wurtzite ZnO (P63mc), Na on Zn's site next to a vacancy of O, charge -1, atom: Na with 3 O at 2.16 to 2.18 Å, part of the defect / r²SCAN ΔSCF (remark: such values missed their lab check, which had only other elements) / core-level Na 1s binding-energy shift (relative to Na on Zn's site at charge -1): 0.45 eV / initial-state part of the Na 1s shift (relative to Na on Zn's site at charge -1): 0.68 eV / final-state (screening) part of the Na 1s shift (relative to Na on Zn's site at charge -1): -0.23 eV
amorphous phase of In-Ga-Zn-O with 1:1:4 cation stoichiometry, Zn atom (bonded to 4 O at 1.92 to 2.07 Å), defect-free, melt-quenched sample 2 / HSE06 on r²SCAN geometries (remark: such values missed their lab check; a learned potential made the glass) / quadrupole coupling C_Q of ⁶⁷Zn: 26.5 MHz